LaY3Hf4O14 (R-3m), -0.5% biaxial strain in the (0001) plane / HSE / perpendicular strain ε_⊥ along the (0001) normal: 0.368 %